Computed values

Tl2CeAg2S4 (C2/m) was studied in r2SCAN+rVV10, where its electron density of states mass equals 31 m_e, its effective density of conduction states at 300 K equals 4.4e+21 per cm³, its distance to the next conduction band equals 0.02 eV, its hole mass equals 2.0 m_e, its hole density of states mass equals 2.9 m_e and its effective density of valence states at 300 K equals 1.2e+20 per cm³.

Within r²SCAN, Ca$_3$AgIn (#63) is found to have a states at the Fermi level per eV per atom of its element (Ca 3d) of 0.54, a states at the Fermi level per eV per atom of its element (Ag 4d) of 0.059, a states at the Fermi level per eV per atom of its element (In 5s) of 0.019 and a states at the Fermi level per eV per atom of its element (In 5p) of 0.87.

Within r²SCAN, Mn$_4$As$_3$P (#25) is found to have a states at the Fermi level of 0.41 per eV per atom.

Within r²SCAN, chalcopyrite BeSiN$_2$ (#122) is found to have a bulk over shear modulus of 1.26, a longitudinal sound speed of 12.3 km/s, a transverse sound speed of 7.62 km/s, a mean sound speed of 8.40 km/s, a Debye temperature of 1234 K and a minimum lattice thermal conductivity of 3.7 W/(m K).